compound & space group & functional & remark & formation energy referenced to the Immm phases of Zn2Ga3Al3 and Zn2Ga3In3 [meV per atom] \\
\hline
Zn2Ga3AlIn2 & No. 12 & HSE06 & doubtful: it includes the strain energy of another functional's geometry & 29.82 \\